DFT results

Compound; Case; Functional; Remark; Initial-state O 1s binding energy relative to the average for oxygen in the defect-free film [eV]; O 1s binding energy shift in the initial-state approximation, relative to the same atom without the defect [eV]
InGaZnO4 in the amorphous state; "O atom (neighbours Ga at 1.91 Å (which has 5 O), Zn at 2.01 Å (5 O), In at 2.08 Å (4 O); 2.61 Å from the defect) at an O vacancy (charge 0; the missing O was bonded to 2 In, 1 Ga and 1 Zn; nearest metals In at 1.8 Å, Zn at 1.9 Å, Ga at 2.2 Å, In at 2.7 Å and Zn at 3.2 Å)"; DFT (r2SCAN); "not checked against measurements; a learned potential made the glass; with the core hole its sign may differ"; -0.10; 0.51